Computed values

crystal	space group	system	theory	remark	result
m-HfO₂	-	fluorine-fluorine pair (F_O–F_O), lowest formation energy configuration for each q	HSE06	not checked against measurements	ΔE^f (q = 0, hydrostatic, ΔV/V0 = -1.5%) -54 meV; ΔE^f (q = 0, hydrostatic, ΔV/V0 = +1.5%) 50 meV; strain-induced shift in formation energy under -2% in-plane biaxial strain on (001), charge state q = 0 -80 meV; strain-induced shift in formation energy under +2% in-plane biaxial strain on (001), charge state q = 0 66 meV; ΔEf (q = 0) at -1% strain under uniaxial stress along [100] -84 meV; ΔEf (q = 0) at +1% strain under uniaxial stress along [100] 82 meV
alpha-Nb₂C	Pnma, #62	r2SCAN-relaxed structure, b < c < a	HSE06 + Boltzmann transport with a constant mean free path	the same calculation in r2SCAN missed its lab check	low-field ordinary Hall constant at 295 K for a field applied along the a direction (positive if hole-like) -12.7 ×10⁻¹⁰ m³/C; low-field Hall coefficient R0 for H ∥ b at T = 295 K -23.3 ×10⁻¹⁰ m³/C; low-field ordinary Hall coefficient RH at 295 K for B ∥ c -8.64 ×10⁻¹⁰ m³/C; direction-averaged ordinary low-field Hall coefficient RH at 295 K (negative for electrons) -14.9 ×10⁻¹⁰ m³/C
gaseous CH2=CF	-	name: 1-fluorovinyl radical	CCSD(T)//ωB97X-D3(BJ)	not checked against measurements	vertical ionization energy 10.54 eV; EA_vert 0.76 eV; negative-ion vertical detachment energy 2.14 eV
amorphous Al₂O₃ with 7.2×10¹⁴ OH/cm²	-	reaction RuCpEt(CO)2 → Ru(C5H5)Et(CO)* + CO (RuCpEt(CO)2 = dicarbonyl(cyclopentadienyl)(ethyl)ruthenium), 1.11 nm² supercell	ωB97M-V//r²SCAN+rVV10	r2SCAN+rVV10 missed its lab check on barriers; one patch of a glass that a learned potential made; the slab has a lower form	transition-state energy referenced to the reactants at infinite separation 1.02 eV
an isolated pair of neutral C and Fe atoms	-	lowest electronic state found, the interaction energy over the bare nuclei's repulsion	scalar-relativistic r²SCAN	not checked against measurements	screening function Φ(R = 1.4 Å) -0.00234
polar orthorhombic Hf₀.₅Zr₀.₅O₂ (space group 29) with cation-site Lu at 6.25% and compensating O vacancies on 1.56% of the O sublattice	-	(001)-oriented film at 0% biaxial strain, single Hf₁₅Zr₁₅Lu₂O₆₃ special quasirandom structure	r²SCAN+rVV10	not checked against measurements	calculated electronic band gap (counting any defect levels) 3.79 eV
W	Im3̄m, #229	freestanding [100]-oriented nanowire, 0.62 nm in diameter,, 6 atoms/cell	r2SCAN	-	bond deficit of the ideal cut normalised to the bulk bond count (r_cut = 3.3 Å) 43 %; undercoordinated atom fraction (as cut, before relaxation) 100 %
amorphous-state ZrF₄	-	reaction Zr(CH3)2* + 2 F* → Zr vacancy + ZrF2(CH3)2(g) at a top Zr atom (originally bonded to 6 F), 1.39 nm² surface cell	HSE06-D3(BJ)//r²SCAN+rVV10	not checked against measurements; one site of one small amorphous model	energy change on desorption of the etch product 2.76 eV